First-principles data

## a 5-layer stack of MoS2 in AbA BcB AbA BaB CbC stacking, sites lettered from the bottom, anions in capitals
r2SCAN+rVV10 results
vdW gap d_vdW between layers 1 and 2 from the bottom (atomic plane to atomic plane): 3.099 Å
vdW gap d_vdW between layers 2 and 3 from the bottom (atomic plane to atomic plane): 3.091 Å
vdW gap d_vdW between layers 3 and 4 from the bottom (atomic plane to atomic plane): 3.110 Å
vdW gap d_vdW between layers 4 and 5 from the bottom (atomic plane to atomic plane): 3.099 Å

## stack of α-In2Se3-type In2S3 (fourfold side up), α-In2Se3-type In2S3 (fourfold side up) and α-In2Se3-type In2S3 (fourfold side down) (bottom to top) in AcBbA BaCcB CaAbC stacking, sites lettered from the bottom, anions in capitals
r2SCAN+rVV10 results
remark: not checked against measurements; rough, as the gap is nearly or fully closed
vdW gap d_vdW between layers 1 and 2 from the bottom (atomic plane to atomic plane): 3.030 Å
vdW gap d_vdW between layers 2 and 3 from the bottom (atomic plane to atomic plane): 3.023 Å

## 4-layer WS2 system with the bottom-to-top layer order AbA, CaC, AbA, BcB, sites lettered from the bottom, anions in capitals
optB86b-vdW results
remark: not checked against measurements
vdW gap d_vdW between layers 1 and 2 from the bottom (atomic plane to atomic plane): 3.068 Å
vdW gap d_vdW between layers 2 and 3 from the bottom (atomic plane to atomic plane): 3.065 Å
vdW gap d_vdW between layers 3 and 4 from the bottom (atomic plane to atomic plane): 3.067 Å

## a 6-layer stack of BN in Ab Bc Ca Ab Bc Ca stacking, sites lettered from the bottom, anions in capitals
optB86b-vdW results
remark: not checked against measurements
vdW gap d_vdW between layers 1 and 2 from the bottom (atomic plane to atomic plane): 3.258 Å
vdW gap d_vdW between layers 2 and 3 from the bottom (atomic plane to atomic plane): 3.250 Å
vdW gap d_vdW between layers 3 and 4 from the bottom (atomic plane to atomic plane): 3.249 Å
vdW gap d_vdW between layers 4 and 5 from the bottom (atomic plane to atomic plane): 3.250 Å
vdW gap d_vdW between layers 5 and 6 from the bottom (atomic plane to atomic plane): 3.258 Å

## 5-layer-thick WSe2 nanosheet stacked as AbA BcB CaC AbA BcB, sites lettered from the bottom, anions in capitals
r2SCAN+rVV10 results
vdW gap d_vdW between layers 1 and 2 from the bottom (atomic plane to atomic plane): 3.278 Å
vdW gap d_vdW between layers 2 and 3 from the bottom (atomic plane to atomic plane): 3.270 Å
vdW gap d_vdW between layers 3 and 4 from the bottom (atomic plane to atomic plane): 3.270 Å
vdW gap d_vdW between layers 4 and 5 from the bottom (atomic plane to atomic plane): 3.277 Å

## WS2/MoS2/WS2 sandwich structure in the AbA/BcB/CbC configuration (bottom/middle/top), sites lettered from the bottom, anions in capitals, strained to a common lattice
DFT (LDA) results
remark: not checked against measurements
vdW gap d_vdW between layers 1 and 2 from the bottom (atomic plane to atomic plane): 2.909 Å
vdW gap d_vdW between layers 2 and 3 from the bottom (atomic plane to atomic plane): 2.935 Å

## MoSe2/WSe2/MoSe2 van der Waals heterostructure with the stacking sequence AbA/BcB/AbA, sites lettered from the bottom, anions in capitals, strained to a common lattice
rev-vdW-DF2 results
remark: not checked against measurements
vdW gap d_vdW between layers 1 and 2 from the bottom (atomic plane to atomic plane): 3.172 Å
vdW gap d_vdW between layers 2 and 3 from the bottom (atomic plane to atomic plane): 3.172 Å

## 4-layer stack of H-MoTe2 in AbA CaC AcA CbC stacking, sites lettered from the bottom, anions in capitals
DFT (LDA) results
remark: not checked against measurements
vdW gap d_vdW between layers 1 and 2 from the bottom (atomic plane to atomic plane): 3.338 Å
vdW gap d_vdW between layers 2 and 3 from the bottom (atomic plane to atomic plane): 3.292 Å
vdW gap d_vdW between layers 3 and 4 from the bottom (atomic plane to atomic plane): 3.338 Å

## 3-layer stack of GaSe in AbbA CaaC AccA stacking, sites lettered from the bottom, anions in capitals
optB86b-vdW results
remark: not checked against measurements
vdW gap d_vdW between layers 1 and 2 from the bottom (atomic plane to atomic plane): 3.214 Å
vdW gap d_vdW between layers 2 and 3 from the bottom (atomic plane to atomic plane): 3.244 Å

## 7-layer MoSe2 with AbA BcB CaC AbA BcB CaC AbA stacking, sites lettered from the bottom, anions in capitals
rev-vdW-DF2 results
remark: not checked against measurements
vdW gap d_vdW between layers 1 and 2 from the bottom (atomic plane to atomic plane): 3.152 Å
vdW gap d_vdW between layers 2 and 3 from the bottom (atomic plane to atomic plane): 3.153 Å
vdW gap d_vdW between layers 3 and 4 from the bottom (atomic plane to atomic plane): 3.154 Å
vdW gap d_vdW between layers 4 and 5 from the bottom (atomic plane to atomic plane): 3.154 Å
vdW gap d_vdW between layers 5 and 6 from the bottom (atomic plane to atomic plane): 3.152 Å
vdW gap d_vdW between layers 6 and 7 from the bottom (atomic plane to atomic plane): 3.152 Å

## 3-layer stack of WSi2N4 in AbBcBbA BcCaCcB CbBaBbC stacking, sites lettered from the bottom, anions in capitals
rev-vdW-DF2 results
remark: not checked against measurements
vdW gap d_vdW between layers 1 and 2 from the bottom (atomic plane to atomic plane): 2.997 Å
vdW gap d_vdW between layers 2 and 3 from the bottom (atomic plane to atomic plane): 2.892 Å

## 4-layer stack of InSe in AbbA BccB CbbC AccA stacking, sites lettered from the bottom, anions in capitals
optB86b-vdW results
remark: not checked against measurements
vdW gap d_vdW between layers 1 and 2 from the bottom (atomic plane to atomic plane): 3.011 Å
vdW gap d_vdW between layers 2 and 3 from the bottom (atomic plane to atomic plane): 3.074 Å
vdW gap d_vdW between layers 3 and 4 from the bottom (atomic plane to atomic plane): 3.011 Å

## a stack of α-In2Se3 (fourfold side down), α-In2Se3 (fourfold side down) and α-In2Se3 (fourfold side up) (bottom to top) in AbBcA CbBaC AcBbA stacking, sites lettered from the bottom, anions in capitals
DFT (LDA) results
remark: not checked against measurements; rough, as the gap is nearly or fully closed
vdW gap d_vdW between layers 1 and 2 from the bottom (atomic plane to atomic plane): 2.833 Å
vdW gap d_vdW between layers 2 and 3 from the bottom (atomic plane to atomic plane): 2.874 Å